1. the reaction MoCp(CO)2(NO)* → Mo(CO)2(NO)* + (Cp)* on Mo(321) precovered with 10.8 NH per nm², 1.67 nm² cell: harmonic transition-state theory on rev-vdW-DF2 (remark: this method missed its lab check on clean surfaces' barriers; the surface itself rearranges; an adsorbed state may be short-lived; it may split as it lands; the barrier may be far too high, as the path may not begin at the reactant's lowest pose; only an estimate, as no saddle converged; may be too fast, as any rise to the separated fragments isn't counted) log₁₀ of the forward rate constant k_f (s⁻¹) at 200 °C -7.6, log₁₀ of the forward rate constant k_f (s⁻¹) at 300 °C -4.1, log₁₀ of the forward rate constant k_f (s⁻¹) at 400 °C -1.6
2. trigonal Nb2N (space group P-31m), Au_Nb: r²SCAN (remark: not checked against measurements) defect formation energy of dissolved Au, chemical potentials fixed by bulk Au and bulk Nb 3.25 eV
3. thermal ALD of CuAl2 on Al/Cu-terminated θ-CuAl2(101) from Cu(P(CH3)3)(acac), then Al(CH3)3, then H2, doses: 10 Pa for 2 s then 100 Pa for 10 s then 100 Pa for 10 s, with 5 s purges, acac: acetylacetonate: a mean-field microkinetic model on optB88-vdW//rev-vdW-DF2 (worse than guessing on published processes) (remark: this model missed its lab check; growth from the precursor alone may be false; the precursor already loosens a ligand as it lands; the model has no sink for the precursor's carbon, so any that stays limits growth; saturation is unsure, as dense layers rebuild the surface; no growth of CuAl2, with solid C favoured; that may be false, as this functional puts deposition too far uphill) net growth per cycle (GPC) of Al at 100 °C 0.00 atoms/nm², net growth per cycle (GPC) of Cu at 100 °C 0.00 atoms/nm², net growth per cycle (GPC) of Al at 200 °C -0.018 atoms/nm², net growth per cycle (GPC) of Cu at 200 °C 0.00 atoms/nm²
4. rutile SnO2 (space group P42/mnm), F on O's site next to In on Sn's site, in its lowest form at each charge: HSE06 (remark: not checked against measurements) (+/0) defect level above the top of the valence band 0.25 eV, pressure coefficient of ε(+1/0) − E_V -7 meV/GPa, pressure coefficient of the energy separation from the (+1/0) level up to the CBM 62 meV/GPa
5. clean Ge(100)-p(2×2) buckled-dimer surface after addition of 0.8 HCl per nm², recoil ejection of GeCl from the surface, COM kick to GeCl along the outward normal, 3 Ge-Ge bonds to slab, group's Ge at depth 2.04 Å from topmost atom, A_cell = 1.28 nm², T = 0 K: r2SCAN molecular dynamics (remark: not checked against measurements) estimated kinetic energy of outward center-of-mass motion of escaped GeCl for a recoil of 6.716 eV 0.37 eV, estimated kinetic energy of outward center-of-mass motion of escaped GeCl for a recoil of 7.103 eV 0.76 eV
6. a-HfO2 (6.7 OH/nm²), recoil ejection of Hf(OH) from the surface, one trajectory at 0 K in a 1.19 nm² cell, Hf(OH) recoiling as a unit along the outward normal with 21.96 eV, with 5 Hf-O bonds to the surface and Hf 3.64 Å under the highest atom, departing fragment: kicked atoms with clinging ligands, less any broken away: r2SCAN molecular dynamics (remark: may be off, as the trajectory didn't conserve energy well; a learned potential made the glass) height gained by the departing fragment at t = 102.57 fs 3.51 angstrom, height gained by the departing fragment at t = 124.96 fs 4.03 angstrom, height gained by the departing fragment at t = 147.2 fs 4.51 angstrom, height gained by the departing fragment at t = 171.47 fs 5.01 angstrom, height gained by the departing fragment at t = 198.63 fs 5.52 angstrom, height gained by the departing fragment at t = 227.11 fs 6.01 angstrom
7. perovskite BaZrO3 with 1 Zn_Zr and 2 Ta_Zr substitutions in 8 formula units, most stable configuration found, cell and ions fully relaxed, P4/mmm symmetry: r2SCAN+rVV10 (remark: not checked against measurements; its symmetry isn't settled) average Zr bond length 2.092 angstrom, shortest Zr–X bond (X = any bonded atom) 2.044 angstrom, Zr effective coordination number 6, maximum zirconium offset with respect to its site in the ideal structure 0.00 angstrom, maximum oxygen offset with respect to its site in the ideal structure 0.13 angstrom
8. an uncharged 180° domain wall in an SnS-type monolayer of SnGeS2 (Ge and S above, Sn and S below), started on a row with a lower metal, two walls per 10 cells: LDA (remark: not checked against measurements; the wall may be at a saddle, and functionals differ widely) σ_DW (negative if stripe domains are more stable) 42.31 meV/Å, w_DW from the steepest inter-row gradient 5.3 angstrom, ratio of the peak polar displacement between domain walls to that of the monodomain layer 1
9. alpha-Al2O3, Ga_Al–Zn_Al, charge 0, spin 1/2, about C1 symmetry, nucleus: O with 2 Al at 1.81 to 1.89 Å, 1 Zn at 1.91 Å and 1 Ga at 2.01 Å, 4.1 Å from the atom with the most spin: HSE06 (remark: HSE06, which gave the structure, may spread the hole too far) ¹⁷O HFC principal value A_ii (lowest in magnitude) -0.93 MHz, ¹⁷O A-tensor eigenvalue of intermediate magnitude -1.11 MHz, ¹⁷O HFC principal value A_ii (greatest in magnitude) -24.6 MHz, core-polarization contribution to the ¹⁷O isotropic hyperfine coupling constant 6.50 MHz
10. polar orthorhombic (Pca21) ZrO2 with Y on 6.25% of the cation sites and Mo on 3.12% of the cation sites, zero stress, single Zr29Y2MoO64 SQS, homogeneous polarization switching via the tetragonal phase: r2SCAN+rVV10 (remark: this method missed its lab check; real films switch at far lower fields) homogeneous-switching coercive field from the path's steepest slope, forward 8.2 MV/cm, E_c (intrinsic, max. path slope, backward) 8.2 MV/cm
11. α-cristobalite SiO2(101) with 4.9 single silanols per nm², etch step (*O)SiF(CH3)2 + HCl(g) → *OH + SiClF(CH3)2(g) (HCl breaking the last Si-O back bond), 1.63 nm² cell: transition-state theory on RPBE//r2SCAN+rVV10 (remark: r2SCAN+rVV10 missed its lab check on barriers) log₁₀ of the barrier-crossing rate (s⁻¹ per free site) from the gas phase at 25 °C and 1 Torr -18.9, log₁₀ of the barrier-crossing rate (s⁻¹ per free site) from the gas phase at 250 °C and 1 Torr -9.6, log₁₀ of the barrier-crossing rate (s⁻¹ per free site) from the gas phase at 600 °C and 1 Torr -4.6
12. rutile GeO2 (P42/mnm) containing 7.5×10²⁰ cm⁻³ substitutional Ti on Ge sites (2.08% site fraction), neutral dopants on a regular lattice, r2SCAN cell of the dopant-free crystal, SOC off: r²SCAN (remark: not checked against measurements) computed host E_g without dopants 2.453 eV, computed occupied–unoccupied gap of the doped cell on the sampled k-grid 2.548 eV
13. amorphous In-Ga oxide (In:Ga = 3:1), O atom (bonded to 3 In; 3.92 Å from the defect) at interstitial H (charge -1; as H on metal; nearest metals In at 1.8 Å, In at 1.9 Å, In at 2.9 Å, In at 3.2 Å and In at 3.3 Å): HSE06 on r2SCAN geometries (remark: such values missed their lab check; a learned potential made the glass; usually not the lowest form at this charge) C_Q(¹⁷O) 5.08 MHz
14. a-InGaO (In:Ga = 1:2), Ga atom (bonded to 5 O; to 4 O without the defect; 2.40 Å from the defect) at interstitial H (charge -1; as a hydroxyl; nearest metals Ga at 2.4 Å, Ga at 2.4 Å, Ga at 2.5 Å, In at 2.6 Å and Ga at 3.1 Å): r²SCAN (remark: not checked against measurements; a learned potential made the glass; metals trap two of the electrons, and in HSE06 such forms are almost never as stable as charge +1; includes a lasting rearrangement of the glass; without the cell's charged background, about 0.2 eV higher per unit of positive charge; with the core hole its sign may differ) initial-state gallium 1s core-electron binding energy minus its mean value in the film without defects 0.05 eV, Ga 1s BE shift (initial state only, same atom, defective minus pristine) -0.42 eV
15. Mg-doped monoclinic Hf0.25Zr0.75O2 (P21/c) with Mg on 6.25% of cation sites and charge-compensating vacancies on 3.12% of O sites, 0 GPa, Zr23Hf7Mg2O62 quasirandom supercell, single configuration: r²SCAN (remark: not checked against measurements) ⟨ε_∞⟩ 4.63
16. bare Ag(111), ordered monolayer of the phosphonic acid C6H7O3P (R-PO(OH)2 → RPO3H* + ½ H2, R = phenyl), 3.97 molecules per nm², 2 per cell: rev-vdW-DF2 (remark: this kind of calculation missed its lab check; such changes were mostly too negative) work function shift relative to the uncoated surface -0.67 eV
17. amorphous phase of In-Ga-Zn-O with 2:1:1 cation stoichiometry, Zn atom (neighbours O at 1.87, 1.87 and 1.99 Å; nearest metal Zn at 2.86 Å; 2.24 Å from the defect) at an O vacancy (charge +2; the missing O was bonded to 1 In, 2 Ga and 1 Zn; nearest metals In at 1.9 Å, Ga at 2.2 Å, Zn at 2.2 Å, Ga at 2.3 Å and Zn at 2.9 Å): r2SCAN ΔSCF (remark: not checked against measurements; a learned potential made the glass; without the cell's charged background, about 0.2 eV higher per unit of positive charge) Zn 2p core-level shift (CLS) from the mean Zn binding energy in the pristine film 0.99 eV
18. tetragonal TiAl (space group P4/mmm), Br_i migration, along [001], the fastest diffusion direction: PBEsol + harmonic transition-state theory on rescaled r2SCAN geometries and vibrations (remark: not checked against measurements; run without spin, though r2SCAN would give the crystal moments; most of the impurity would be trapped at vacancies, so a measured diffusivity would be lower) common logarithm of the diffusion constant in m² s⁻¹ at 100 °C -29.6, common logarithm of the diffusion constant in m² s⁻¹ at 400 °C -19.0, common logarithm of the diffusion constant in m² s⁻¹ at 800 °C -14.1, apparent activation energy of the diffusion coefficient at 400 °C 1.77 eV, common logarithm of the diffusion frequency factor D₀ in m²/s at 400 °C -5.8
19. c-In2O3, C_O–Ti_In, charge-state-specific ground-state geometry: HSE06 (remark: the supercell may bias an open shell's anisotropy; not checked against measurements) (+2/+1) charge transition level above the VBM at -1.5% hydrostatic volume change 2.340 eV, (+2/+1) charge transition level above the VBM at +1.5% hydrostatic volume change 2.444 eV, E_v-referenced +2/+1 charge-state transition energy at -2% biaxial strain in the (001) plane, most favourable orientation 2.337 eV, E_v-referenced +2/+1 charge-state transition energy at +2% biaxial strain in the (001) plane, most favourable orientation 2.449 eV, thermodynamic transition level (+2/+1) relative to the valence band maximum, uniaxial stress along [110] giving -1% strain, energetically preferred orientation 2.367 eV, thermodynamic transition level (+2/+1) relative to the valence band maximum, uniaxial stress along [110] giving +1% strain, energetically preferred orientation 2.392 eV
20. O vacancy in the near-interface region of SiO2 on strained Si0.5Ge0.5(001) (matched to Si), 2.0 Å into the amorphous SiO2 from interface 1, total charge 0, reaction: Si-Si + H2 → Si-H + H-Si: r2SCAN+rVV10 + transition-state theory with a kT/h prefactor (remark: one path at one site in one model; may include a change elsewhere in the stack; not checked against measurements) log10 of the ZPE-corrected forward rate constant in s⁻¹ at 125 °C -9.7, log10 of the ZPE-corrected forward rate constant in s⁻¹ at 400 °C -0.2, log10 of the reverse-reaction rate per second with zero-point vibrational energy correction, 125 °C -15.1, log10 of the reverse-reaction rate per second with zero-point vibrational energy correction, 400 °C -3.4
21. amorphous phase of In-Ga-Zn-O with 2:1:3 cation stoichiometry, O atom (bonded to 2 In, 1 Ga and 1 Zn at 1.87 to 2.20 Å), quenched structure 4, no defects: LAK on r2SCAN geometries (remark: such values missed their lab check; a learned potential made the glass) C_Q(¹⁷O) 2.56 MHz
22. reactant complex of the gas-phase ligand exchange MoOF4 + Al(N(CH3)2)3 → MoO(N(CH3)2)F3 + Al(N(CH3)2)2F, singlet state: PW6B95-D3(BJ)//ωB97X-D3(BJ) (remark: not checked against measurements) enthalpy relative to the separated reactants at 298 K -100.4 kJ mol⁻¹
23. bare (110)-oriented tantalum surface, ordered monolayer of the phosphonic acid C18H39O3P (R-PO(OH)2 → RPO3* + H2, R = octadecyl), packing density 4.35 molecules/nm², 1 per supercell: r2SCAN+rVV10 on rev-vdW-DF2 geometries (remark: not checked against measurements) reaction energy per molecule relative to the uncoated surface and gas-phase molecules (negative = favorable) -5.52 eV, φ (uncoated substrate) 5.01 eV
24. amorphous phase of In-Ga-Zn-O with 1:2:1 cation stoichiometry, O atom (bonded to 1 In, 1 Ga and 1 Zn; 2.73 Å from the defect) at interstitial H (charge -1; as H on metal; nearest metals Zn at 1.7 Å, Ga at 1.9 Å, Zn at 2.4 Å, Ga at 2.5 Å and In at 3.4 Å): r²SCAN (remark: such values missed their lab check; a learned potential made the glass; usually not the lowest form at this charge) C_Q(¹⁷O) 5.03 MHz, electric field gradient asymmetry parameter 0.82